Simulation summary

Q: What does ωB97M-V//ωB97X-D3(BJ) give for the gas-phase dissociation TaCl5(NMe3)⁻ → TaCl5⁻ + NMe3 (remark: not checked against measurements)?
A: The energy change on dissociation at 0 K is 0.85 eV.

Q: What does ωB97M-V/C-PCM//B3LYP-D4 give for hydrolytic Si–F bond cleavage by aqueous acid (H₃O⁺) in the Si(SiH₃)₃–F cluster model of halogen-etched Si (1 further explicit water, etchant at 1 mol/L, direct path with no adduct) (remark: this method missed its lab check; no saddle was found, so a constrained structure stands in for it; with so few waters the separated reactants lie too high, so the etchant seems too reactive)?
A: The transition-state free energy relative to infinitely separated reactants at 25 °C (Si–O bond forms as Si–F bond breaks, with H transfer) is 101.6 kJ mol⁻¹.

Q: What does HSE06 (relaxed in HSE06) give for interstitial H in amorphous In-Ga-Zn-O with an In:Ga:Zn atomic ratio of 5:1:3 (168-atom sample no. 4, Fermi level at the conduction band minimum, against ½H2) (remark: a learned potential made the glass; not checked against measurements)?
A: The E_f at the most stable site (q = +1) is -1.30 eV and the formation energy at the most stable site in charge state -1 (hydride only at charge -1) is 0.95 eV.

Task: estimate the r²SCAN result for Ir1 Ta1 Te4 in Pmn2₁, no. 31 (r2SCAN structure, axes a < b < c) (remark: without dispersion, so weakly bound layers or chains may lie too far apart; its Fermi surface is small, so slight doping could change this greatly).
Answer: Sharvin conductance per unit area through the (001) plane 0.0109 ×10¹⁵ S/m², Sharvin conductance per unit area through the (100) plane 0.0631 ×10¹⁵ S/m², Sharvin conductance per unit area through the (010) plane 0.00955 ×10¹⁵ S/m², Sharvin conductance per unit area through the (110) plane 0.0605 ×10¹⁵ S/m², Sharvin conductance per unit area through the (101) plane 0.0611 ×10¹⁵ S/m² and Sharvin conductance per unit area through the (011) plane 0.0102 ×10¹⁵ S/m²